Simulation summary

compound; space group; case; theory; energy of cleavage [J/m2]
Ge2Sc2Se5; P-3m1; two-dimensional crystal, 1-layer-thick film; r²SCAN+rVV10; 0.3
MoWTe4; Pmmn; two-dimensional crystal, layer count 2; LDA; 0.3
GaS (gallium(II) sulfide); R-3m; two-dimensional crystal, 1-layer-thick film; PBE+D3(BJ); 0.3
BiSbSe3; R3m; sheet, 1 layer; PET-MAD-S 1.6+D3(BJ) (machine-learned potential); 0.4